First-principles data

Within hybrid DFT (HSE06), ordered Zr0.5Ti0.5PtSi(010) surface (Pmc21) (22.3 Å thick film) is found to have a work function Φ of 3.79 eV.
AgSnBi(10-11) surface (R-3m) (11.5 Å thick film) was studied in r2SCAN+SOC, where its work function Φ equals 4.39 eV.
Within hybrid DFT (HSE06), a (11-20) film of Pt2NiAg (about 8 Å thick, with Zn for the outermost Ag) (remark: doubtful) is found to have a work function Φ of 4.43 eV.
Within hybrid DFT (HSE06), SrMg2PtIn(100) surface (I4mm) (10.9 Å thick film) is found to have a work function Φ of 3.20 eV.